At the binary-encounter-Bethe (BEB) theory on G0W0 levels//ωB97X-D3(BJ) level, gaseous BH2(NH2) (name: aminoborane) (remark: this method missed its lab check) shows a peak value of the total electron ionisation cross-section Q_ion of 5.37 Å².
According to binary-encounter-Bethe (BEB) theory on Hartree-Fock orbitals with an ωB97M-V threshold, gaseous MgCl(SMe) (name: chloro(methanethiolato)magnesium) (remark: this method missed its lab check) has a peak value of the total electron ionisation cross-section Q_ion of 12.7 Å².